First-principles data

Q: What does PBEsol on HSE06 geometries give for a defect pair of Nb on the Hf site and Si on the Hf site in monoclinic HfO2 (charge 0, spin 1/2, about C1 symmetry, nucleus: Hf with 7 O at 2.05 to 2.25 Å, 3.42 Å from the atom with the most spin) (remark: hardly checked against measurements for such a metal; the isotropic part lacks core polarization)?
A: The isotropic hyperfine coupling constant of ¹⁷⁷Hf is 17.1 MHz and the ¹⁷⁷Hf anisotropic hyperfine parameter b (A∥ = a + 2b) is -0.38 MHz.